the aqueous cleavage of the Si-N bond of Si(OH)3-NH2 (a cluster model of silicon nitride) by HF with acetic acid, 3 further explicit waters, etchant at 1 mol/L, its parts already together, associative path | PBE0-D3(BJ)/SMD//B3LYP-D4 (remark: this method missed its lab check) | ΔG of the reactant complex vs. separated reactants (25 °C) -17.2 kJ/mol | Gibbs free energy of the first transition state (Si-F bond formation) relative to the separated reactants at 25 °C 0.4 kJ/mol | ΔGIM relative to the sum of the isolated reactants (adduct intermediate, T = 25 °C) -44.2 kJ/mol | Gibbs free energy of TS2 (Si–N bond cleavage) relative to the separated reactants at 25 °C -28.1 kJ/mol | G(product complex) − G(separated reactants) at 25 °C -82.8 kJ/mol
aqueous cleavage of the Si-H bond of SiH-H on an edge of a ten-atom cage cut from silicon and capped with H, as on a (100) face (a cluster model of silicon) by HF2⁻, 3 further explicit waters, etchant at 1 mol/L, associative path | LC-ωPBE-D3(BJ)/SMD//B3LYP-D4 (remark: this method missed its lab check) | ΔG of the reactant complex vs. separated reactants (25 °C) 29.8 kJ/mol | ΔGIM relative to the sum of the isolated reactants (adduct intermediate, T = 25 °C) 66.2 kJ/mol | ΔG(TS2, Si–H cleavage + H transfer) vs. separated reactants at 25 °C 85.0 kJ/mol | G(product complex) − G(separated reactants) at 25 °C -32.2 kJ/mol
Si-Si oxidation in the Si(SiH3)F2-SiH3 silicon cluster model by Br2(aq), 3 further explicit waters, etchant at 1 mol/L, one-step oxidation | LC-ωPBE-D3(BJ)/SMD//B3LYP-D4 (remark: this method missed its lab check) | ΔG of the reactant complex vs. separated reactants (25 °C) 24.2 kJ/mol | Gibbs energy of the transition state relative to the separated reactants (Si-O forms, Si-Br forms, Si-Si breaks, Br-Br breaks and H transfer, 25 °C) 80.3 kJ/mol | G(product complex) − G(separated reactants) at 25 °C -323.5 kJ/mol
reaction in water in which HO2⁻ retains its O–O bond while cleaving the Si–Ge bond of a Si(GeH3)(OH)2-GeH3 cluster used to model SiGe, 3 further explicit waters, etchant at 1 mol/L, associative path | ωB97M-V/SMD//B3LYP-D4 (remark: this method missed its lab check) | ΔG of the reactant complex vs. separated reactants (25 °C) -16.5 kJ/mol | Gibbs free energy of the first transition state (Si-O bond formation) relative to the separated reactants at 25 °C 19.2 kJ/mol | Gibbs free energy of the first intermediate (adduct) relative to the separated reactants at 25 °C -10.3 kJ/mol | Gibbs free energy of TS2 (Si–Ge bond cleavage) relative to the separated reactants at 25 °C -4.4 kJ/mol | relative Gibbs energy ΔG of INT2 (bond cleaved, incoming group bound to the central atom, 25 °C, separated reactants as zero) -23.7 kJ/mol | Gibbs free energy of TS3 (H transfer) relative to the separated reactants at 25 °C -6.6 kJ/mol
the aqueous cleavage of the Si-N bond of Si(NH2)3-NH2 (a cluster model of silicon nitride) by two HF, 3 further explicit waters, etchant at 1 mol/L, its parts already together, associative path | LC-ωPBE-D3(BJ)/SMD//B3LYP-D4 (remark: this method missed its lab check) | ΔG of the reactant complex vs. separated reactants (25 °C) -21.1 kJ/mol | Gibbs free energy of the first transition state (Si-F bond formation) relative to the separated reactants at 25 °C -1.8 kJ/mol | Gibbs free energy of the first intermediate (adduct) relative to the separated reactants at 25 °C -52.4 kJ/mol | free energy of the second transition state (2 hydrogen transfers) with respect to the isolated reactants at 25 °C -51.7 kJ/mol | relative free energy at 25 °C of the adduct formed as the second intermediate, with the sum of the isolated reactants set to zero -92.8 kJ/mol | Gibbs free energy of TS3 (Si-N bond cleavage) relative to the separated reactants at 25 °C -46.2 kJ/mol
the aqueous oxidation of the Ge-H bond of GeH(GeH3)2-H (a cluster model of germanium) by H2O2 with H3O⁺, 3 further explicit waters, etchant at 1 mol/L, its parts already together, one-step oxidation | PBE0-D3(BJ)/SMD//B3LYP-D4 (remark: this method missed its lab check) | ΔG of the reactant complex vs. separated reactants (25 °C) 16.8 kJ/mol | Gibbs energy of the transition state relative to the separated reactants (Ge-O forms, H-O forms, Ge-H breaks, O-O breaks and H transfer, 25 °C) 99.7 kJ/mol | G(product complex) − G(separated reactants) at 25 °C -354.4 kJ/mol
Al–Sb bond cleavage in Al(OH)2(H2O)-SbH2 (a cluster model of AlSb) by H3PO4 in aqueous solution, 3 further explicit waters, etchant at 1 mol/L, a path on which the metal first binds the new group | ωB97M-V/SMD//B3LYP-D4 (remark: this method missed its lab check; includes the metal's uptake of water; the metal may hold too few waters) | ΔG of the reactant complex vs. separated reactants (25 °C) -15.1 kJ/mol | Gibbs free energy of the first transition state (Al-O bond formation) relative to the separated reactants at 25 °C 19.2 kJ/mol | G(first intermediate) − G(separated reactants) at 25 °C (intermediate with the bond intact and a new non-water group on the metal) -40.1 kJ/mol | Gibbs free energy of TS2 (Al–Sb bond cleavage) relative to the separated reactants at 25 °C -5.2 kJ/mol | Gibbs energy of the second intermediate relative to the separated reactants (with the bond broken and a new group other than water on the metal, 25 °C) -19.7 kJ/mol | Gibbs free energy of TS3 (H transfer) relative to the separated reactants at 25 °C -15.0 kJ/mol
Ge-H hydrolysis of Ge(GeH3)3-H by H2O (Ge cluster model, aqueous), 3 further explicit waters, in pure water, direct path with no adduct | PBE0-D3(BJ)/SMD//B3LYP-D4 (remark: this method missed its lab check) | ΔG of the reactant complex vs. separated reactants (25 °C) 17.6 kJ/mol | free energy change at 25 °C from the separate reactants to the transition state for Ge-O bond making, Ge-H bond breaking and 4 H transfers 188.5 kJ/mol | G(product complex) − G(separated reactants) at 25 °C 24.3 kJ/mol
Sn(OH)3–OSn(OH)3 + H2O (aqueous Sn–O cleavage, SnO2 cluster model), 4 further explicit waters, in pure water, hydrolysis | ωB97M-V/C-PCM//B3LYP-D4 (remark: this method missed its lab check; includes the metal's uptake of water; the metal may hold too few waters; forms with a further bridge, which can be much lower, were left out) | ΔG of the reactant complex vs. separated reactants (25 °C) -80.5 kJ/mol | Gibbs energy of the activated complex for tin–oxygen bond rupture minus that of the isolated reactants at 25 °C -36.1 kJ/mol | G(product complex) − G(separated reactants) at 25 °C -51.3 kJ/mol
Ge–H bond cleavage in the germanium cluster model Ge(GeH3)(OH)2-H by HF2⁻ in aqueous solution, 3 further explicit waters, etchant at 1 mol/L, associative path | ωB97M-V/SMD//B3LYP-D4 (remark: this method missed its lab check) | ΔG of the reactant complex vs. separated reactants (25 °C) 20.5 kJ/mol | Gibbs free energy of the first transition state (Ge-F bond formation) relative to the separated reactants at 25 °C 50.0 kJ/mol | ΔGIM relative to the sum of the isolated reactants (adduct intermediate, T = 25 °C) 40.9 kJ/mol | ΔG(TS2, Ge–H cleavage + H transfer) vs. separated reactants at 25 °C 113.6 kJ/mol | G(product complex) − G(separated reactants) at 25 °C -6.8 kJ/mol
HF-induced Si–H bond rupture in SiHF2-H in aqueous media, 3 further explicit waters, etchant at 1 mol/L, associative path | ωB97M-V/C-PCM//B3LYP-D4 (remark: this method missed its lab check) | ΔG of the reactant complex vs. separated reactants (25 °C) 28.7 kJ/mol | Gibbs free energy of the first transition state (Si-F bond formation and 2 H transfers) relative to the separated reactants at 25 °C 32.0 kJ/mol | ΔGIM relative to the sum of the isolated reactants (adduct intermediate, T = 25 °C) 19.8 kJ/mol | ΔG(TS2, Si–H cleavage + H transfer) vs. separated reactants at 25 °C 61.2 kJ/mol | G(product complex) − G(separated reactants) at 25 °C -70.5 kJ/mol
the aqueous cleavage of the Sn-O bond of Sn(OH)3-OZn(OH)(H2O)2 (a cluster model of an oxide of In, Ga, Zn or Sn, such as IGZO or ITO) by water, 3 further explicit waters, in pure water, hydrolysis | LC-ωPBE-D3(BJ)/SMD//B3LYP-D4 (remark: this method missed its lab check; includes the metal's uptake of water; the metal may hold too few waters; forms with a further bridge, which can be much lower, were left out) | ΔG of the reactant complex vs. separated reactants (25 °C) -100.7 kJ/mol | Gibbs energy of the activated complex for tin–oxygen bond rupture minus that of the isolated reactants at 25 °C -52.9 kJ/mol | G(product complex) − G(separated reactants) at 25 °C -60.8 kJ/mol
aqueous cleavage of the Si-O bond of Si(OH)2F-OSi(OH)3 (a cluster model of SiO2) by water (helped by acetic acid), 3 further explicit waters, etchant at 1 mol/L, associative path | r²SCAN-D4/SMD//B3LYP-D4 (remark: this method missed its lab check) | ΔG of the reactant complex vs. separated reactants (25 °C) -9.8 kJ/mol | Gibbs free energy of the first transition state (Si-O bond formation) relative to the separated reactants at 25 °C 28.6 kJ/mol | Gibbs free energy of the first intermediate (adduct) relative to the separated reactants at 25 °C 23.4 kJ/mol | free energy of the second transition state (2 hydrogen transfers) with respect to the isolated reactants at 25 °C 41.9 kJ/mol | relative free energy at 25 °C of the adduct formed as the second intermediate, with the sum of the isolated reactants set to zero 38.5 kJ/mol | Gibbs free energy of TS3 (Si-O bond cleavage) relative to the separated reactants at 25 °C 45.7 kJ/mol
Hf–O bond cleavage in Hf(OH)3-OHf(OH)3 (a cluster model of HfO2) by H3PO4 in aqueous solution, 3 further explicit waters, etchant at 1 mol/L, a path on which the metal first binds the new group | r²SCAN-D4/SMD//B3LYP-D4 (remark: this method missed its lab check; includes the metal's uptake of water; the metal may hold too few waters; forms with a further bridge, which can be much lower, were left out) | ΔG of the reactant complex vs. separated reactants (25 °C) -97.0 kJ/mol | Gibbs free energy of the first transition state (Hf-O bond formation) relative to the separated reactants at 25 °C -68.2 kJ/mol | Gibbs free energy change from the separated reactants to the bond-intact intermediate bearing a new non-water ligand on the metal center at 25 °C -124.1 kJ/mol | Gibbs free energy of TS2 (Hf–O bond cleavage) relative to the separated reactants at 25 °C -79.7 kJ/mol | G(product complex) − G(separated reactants) at 25 °C -81.3 kJ/mol
Al–O bond cleavage in Al(OH)F(H2O)-OAl(OH)2(H2O) (a cluster model of Al2O3) by HCl in aqueous solution, 3 further explicit waters, etchant at 1 mol/L, its parts already together, a path on which the metal first binds the new group | ωB97M-V/SMD//B3LYP-D4 (remark: this method missed its lab check; includes the metal's uptake of water; the metal may hold too few waters; forms with a further bridge, which can be much lower, were left out) | ΔG of the reactant complex vs. separated reactants (25 °C) -69.5 kJ/mol | Gibbs free energy of the first transition state (Al-Cl bond formation) relative to the separated reactants at 25 °C -23.4 kJ/mol | Gibbs free energy change from the separated reactants to the bond-intact intermediate bearing a new non-water ligand on the metal center at 25 °C -57.5 kJ/mol | Gibbs free energy of TS2 (Al–O bond cleavage) relative to the separated reactants at 25 °C 4.5 kJ/mol | G(product complex) − G(separated reactants) at 25 °C -39.7 kJ/mol
aqueous cleavage of the Sn-O bond of Sn(OH)3-OGa(OH)2(H2O) (a cluster model of an oxide of In, Ga, Zn or Sn, such as IGZO or ITO) by H2O2 (keeping its O-O bond), 3 further explicit waters, etchant at 1 mol/L, a path on which the metal first binds the new group | ωB97M-V/C-PCM//B3LYP-D4 (remark: this method missed its lab check; includes the metal's uptake of water; the metal may hold too few waters; forms with a further bridge, which can be much lower, were left out) | ΔG of the reactant complex vs. separated reactants (25 °C) -73.8 kJ/mol | Gibbs free energy of the first transition state (Sn-O bond formation) relative to the separated reactants at 25 °C -25.0 kJ/mol | G(first intermediate) − G(separated reactants) at 25 °C (intermediate with the bond intact and a new non-water group on the metal) -35.7 kJ/mol | free energy of the second transition state (2 hydrogen transfers) with respect to the isolated reactants at 25 °C -26.2 kJ/mol | G(INT2) − G(separated reactants) at 25 °C (bond intact, new non-aqua ligand on the metal) -83.1 kJ/mol | relative free energy of TS3 (2 H transfers, 25 °C, isolated reactants = 0) -16.7 kJ/mol
aqueous-phase silicon–nitrogen bond scission by H3PO4 in silicon oxynitride modeled as the Si(OSiH3)2(OH)-NHSiH3 cluster, 3 further explicit waters, etchant at 1 mol/L, associative path | r²SCAN-D4/SMD//B3LYP-D4 (remark: this method missed its lab check) | ΔG of the reactant complex vs. separated reactants (25 °C) 21.4 kJ/mol | Gibbs free energy of the first transition state (Si-O bond formation) relative to the separated reactants at 25 °C 38.4 kJ/mol | ΔGIM relative to the sum of the isolated reactants (adduct intermediate, T = 25 °C) 7.3 kJ/mol | Gibbs free energy of TS2 (Si–N bond cleavage) relative to the separated reactants at 25 °C 13.6 kJ/mol | G(product complex) − G(separated reactants) at 25 °C -39.4 kJ/mol
Si–O bond cleavage in Si(OSiH3)2(OH)-OH (a cluster model of SiO2) by H3PO4 in aqueous solution, 3 further explicit waters, etchant at 1 mol/L, associative path | ωB97M-V/SMD//B3LYP-D4 (remark: this method missed its lab check) | ΔG of the reactant complex vs. separated reactants (25 °C) 17.3 kJ/mol | Gibbs free energy of the first transition state (Si-O bond formation) relative to the separated reactants at 25 °C 51.1 kJ/mol | Gibbs free energy of the first intermediate (adduct) relative to the separated reactants at 25 °C 46.1 kJ/mol | relative free energy at 25 °C of the adduct formed as the second intermediate, with the sum of the isolated reactants set to zero 58.7 kJ/mol | Gibbs free energy of TS3 (Si-O bond cleavage) relative to the separated reactants at 25 °C 61.2 kJ/mol | G(product complex) − G(separated reactants) at 25 °C 24.5 kJ/mol
aqueous cleavage of the Si-O bond of Si(OSiH3)2(OH)-OSiH3 (a cluster model of SiO2) by water (helped by NH4⁺), 3 further explicit waters, etchant at 1 mol/L, associative path | LC-ωPBE-D3(BJ)/SMD//B3LYP-D4 (remark: this method missed its lab check) | ΔG of the reactant complex vs. separated reactants (25 °C) 26.1 kJ/mol | Gibbs free energy of the first intermediate (adduct) relative to the separated reactants at 25 °C 87.9 kJ/mol | relative free energy at 25 °C of the adduct formed as the second intermediate, with the sum of the isolated reactants set to zero 81.0 kJ/mol | G(product complex) − G(separated reactants) at 25 °C 35.4 kJ/mol
aqueous cleavage of the P-O bond of PO(OH)2-OPO(OH)2 (a cluster model of phosphosilicate glass) by F⁻, 3 further explicit waters, etchant at 1 mol/L, associative path | PBE0-D3(BJ)/SMD//B3LYP-D4 (remark: this method missed its lab check) | ΔG of the reactant complex vs. separated reactants (25 °C) -60.6 kJ/mol | first transition-state free energy with respect to infinitely separated reactants (phosphorus–fluorine bond formation and hydrogen transfer, 25 °C) 30.2 kJ/mol | ΔGIM relative to the sum of the isolated reactants (adduct intermediate, T = 25 °C) -0.4 kJ/mol | ΔG(TS2, P–O cleavage + 2 H transfers) vs. separated reactants at 25 °C 6.0 kJ/mol | G(product complex) − G(separated reactants) at 25 °C -90.0 kJ/mol
Al–O bond cleavage by Cl⁻ in the aluminum silicate cluster model Al(OH)2(H2O)-OSi(OH)3 in aqueous solution, 3 further explicit waters, etchant at 1 mol/L, a path on which the metal first binds the new group | ωB97M-V/SMD//B3LYP-D4 (remark: this method missed its lab check; includes the metal's uptake of water; the metal may hold too few waters; forms with a further bridge, which can be much lower, were left out) | ΔG of the reactant complex vs. separated reactants (25 °C) -19.6 kJ/mol | first transition-state free energy with respect to infinitely separated reactants (aluminum–chlorine bond formation and hydrogen transfer, 25 °C) 33.1 kJ/mol | Gibbs free energy change from the separated reactants to the bond-intact intermediate bearing a new non-water ligand on the metal center at 25 °C 21.3 kJ/mol | Gibbs free energy of TS2 (Al–O bond cleavage) relative to the separated reactants at 25 °C 35.8 kJ/mol | G(product complex) − G(separated reactants) at 25 °C 13.4 kJ/mol
aqueous reaction between the F⁻ anion and SiF3-CH2SiH3 (a cluster analogue of SiC or SiCO) that breaks the Si–C linkage, 3 further explicit waters, etchant at 1 mol/L, associative path | r²SCAN-D4/SMD//B3LYP-D4 (remark: this method missed its lab check) | ΔG of the reactant complex vs. separated reactants (25 °C) 31.4 kJ/mol | Gibbs free energy of the first intermediate (adduct) relative to the separated reactants at 25 °C -12.0 kJ/mol | Gibbs free energy of TS2 (Si–O bond formation) relative to the separated reactants at 25 °C 11.3 kJ/mol | relative free energy at 25 °C of the adduct formed as the second intermediate, with the sum of the isolated reactants set to zero 8.9 kJ/mol | Gibbs energy of the third transition state relative to the separated reactants (Si-C breaks and H transfer, 25 °C) 95.3 kJ/mol | G(product complex) − G(separated reactants) at 25 °C -103.2 kJ/mol
the aqueous cleavage of the Si-C bond of Si(OH)3-CH2SiH3 (a cluster model of SiC or SiCO) by HF2⁻, 4 further explicit waters, etchant at 1 mol/L, associative path | ωB97M-V/C-PCM//B3LYP-D4 (remark: this method missed its lab check) | ΔG of the reactant complex vs. separated reactants (25 °C) 2.5 kJ/mol | Gibbs free energy of the first transition state (Si-F bond formation) relative to the separated reactants at 25 °C 55.7 kJ/mol | ΔGIM relative to the sum of the isolated reactants (adduct intermediate, T = 25 °C) 31.7 kJ/mol | Gibbs free energy of TS2 (Si–C bond cleavage with 3 H transfers) relative to the separated reactants at 25 °C 137.7 kJ/mol | G(product complex) − G(separated reactants) at 25 °C -83.8 kJ/mol
the aqueous cleavage of the Si-N bond of Si(NH2)3-NHSiH3 (a cluster model of silicon nitride) by H3PO4 with H3O⁺, 3 further explicit waters, etchant at 1 mol/L, its parts already together, associative path | LC-ωPBE-D3(BJ)/SMD//B3LYP-D4 (remark: this method missed its lab check) | ΔG of the reactant complex vs. separated reactants (25 °C) -54.9 kJ/mol | Gibbs free energy of the first transition state (Si-O bond formation) relative to the separated reactants at 25 °C -39.1 kJ/mol | Gibbs free energy of the first intermediate (adduct) relative to the separated reactants at 25 °C -119.1 kJ/mol | free energy of the hydrogen-transfer transition state TS2 with respect to the isolated reactants at 25 °C -104.9 kJ/mol | relative free energy at 25 °C of the adduct formed as the second intermediate, with the sum of the isolated reactants set to zero -114.9 kJ/mol | relative Gibbs energy of the third transition state (Si-O bond formation, 25 °C, separated reactants = 0) -90.8 kJ/mol